formula	method	remark	Schottky barrier to the conduction band [eV]	Schottky barrier to the valence band [eV]
film of Na(110) (Im-3m) on Cu2ZnGeS4(110) (I-42m)	r2SCAN+rVV10 with HSE06 band edges	this method failed a lab check: a barrier's change between two metals on one substrate	0.42	1.24
Sc5Si3/Si(001) interface, with Bi segregation	r2SCAN with HSE06 band edges	this method failed its lab check	0.25	0.87
film of ZrN(100) (Fm-3m) on FeF2(001) (P4_2/mnm)	r2SCAN+rVV10 with HSE06 band edges	this method failed a lab check: a barrier's change between two metals on one substrate	1.95	1.76
RhIn/Ge(001) interface	r2SCAN with HSE06 band edges	this method failed its lab check	0.66	-0.01